Computed values

Within PBEsol0, Pb2ZrTiO6 (Pmm2) (-3% axial strain in the [010] direction) is found to have a calculated smallest direct gap of 4.307 eV.
ScInGa2N4 (Pm) (+1.5% axial strain in the [100] direction) was studied in MACE-MPA-0 (machine-learned potential), where its energy relative to the unstrained cell equals 1.652 meV/atom and its uniaxial stress, positive in tension equals 2.667 GPa.